Formula & System & Method & Remark & Common logarithm of the first-order rate constant (s⁻¹) at 200 °C & Common logarithm of the first-order rate constant (s⁻¹) at 300 °C & Common logarithm of the first-order rate constant (s⁻¹) at 400 °C \\
\hline
outward diffusion of F at the Si-terminated C49-TiSi2(021) surface & axes a < c < b, 1.2 F atoms/nm², from its most stable site 2.37 to 4.73 Å deep to that up to 2.37 Å deep & RPBE + harmonic transition-state theory on rescaled rev-vdW-DF2 geometries and vibrations & not checked against measurements; the real surface would probably be partly covered by its own adatoms; metastable, as a structure with a displaced host atom lies lower; a lower route may have been missed; almost no barrier, so only a formal rate & 13.0 & 13.0 & 13.0 \\
outward diffusion of C at the Al-terminated Al3Ta(110) surface & 1.4 C atoms/nm², from its most stable site up to 2.15 Å deep to that on the surface & r2SCAN+rVV10 + harmonic transition-state theory on rescaled rev-vdW-DF2 geometries and vibrations & not checked against measurements & -6.7 & -3.2 & -0.8 \\
outward migration of sulfur at the Ir(211) stepped surface & absorbed S (up to 2.15 Å deep) to adsorbed, each in its lowest-energy site, 1.4 atoms/nm² & r2SCAN+rVV10 + harmonic transition-state theory on rescaled rev-vdW-DF2 geometries and vibrations & not checked against measurements; a host atom moved far off its site; the saddle leads to a state with a displaced host atom & 10.9 & 11.3 & 11.6 \\
O diffusion into the Ru(10-11) surface & 15.1 O/nm² adlayer (10/cell), weakest-bound atom, subsurface ≤ 2.15 Å deep → 2.15–4.3 Å deep, most stable site of each range, rest on the surface & r2SCAN+rVV10 + harmonic transition-state theory on rescaled rev-vdW-DF2 geometries and vibrations & not checked against measurements & -12.6 & -8.1 & -4.9 \\